Calculated properties

- Rh(acac)(CO)2(ads) → Rh(acac)(CO)(ads) + CO(ads) on Rh(211) at a precoverage of 11.2 B nm⁻², 1.78 nm² cell, acac: acetylacetonate: r2SCAN+rVV10//rev-vdW-DF2 (remark: the same calculation in rev-vdW-DF2 missed its lab check on clean surfaces' barriers; the surface itself rearranges; the slab's lower magnetic state isn't used) activation barrier from the adsorbed reactant 0.17 eV, energy of the transition state relative to the gas-phase reactant -3.69 eV
- reaction MoHCp(CO)3* → MoH(cyclo[CCHCHCHCH])(CO)3* + H* on Mo(110) precovered with 9.1 CO per nm², 1.75 nm² cell: RPBE//rev-vdW-DF2 (remark: the barrier may be too high, as the path starts above the reactants' lowest state; a lower path, on which other bonds change too, may exist) activation barrier from the adsorbed reactant 3.20 eV